amorphous In-Ga-Zn oxide (In:Ga:Zn = 3:1:1), O atom (of a hydroxyl; neighbours Ga at 1.93 Å (which has 5 O), Ga at 2.11 Å (6 O), In at 2.62 Å (6 O); H at 0.982 Å; 0.98 Å from the defect) at interstitial H (charge +1; as a hydroxyl; nearest metals Ga at 2.4 Å, In at 2.6 Å, Ga at 2.6 Å, In at 2.9 Å and In at 2.9 Å), 1 eV broadening, energy scale calibrated to ZnO's measured peak
functional: LAK with a full core hole on r2SCAN geometries
remark: not checked against measurements; a learned potential made the glass
absolute height of the 1st of 2 peaks in the oxygen K-edge absorption spectrum: 1.26 Mb
σ_abs at O K-edge peak 2 of 2: 0.44 Mb

amorphous ternary oxide containing gallium and zinc in a mole ratio of 2 to 1, O atom (neighbours Ga at 1.83 Å (which has 4 O), Ga at 1.89 Å (5 O), Zn at 1.94 Å (4 O)), undefected host, quenched structure no. 6, broadening width 1 eV, energies corrected to reproduce the experimental peak in ZnO
functional: r2SCAN with half a core hole
remark: not checked against measurements; a learned potential made the glass
absolute height of the 1st of 4 peaks in the oxygen K-edge absorption spectrum: 1.05 Mb
σ_abs at O K-edge peak 2 of 4: 1.09 Mb
O K-edge XANES peak cross-section (peak 3 of 4): 1.06 Mb
O K-edge absorption cross section at the 4th of 4 peaks: 0.51 Mb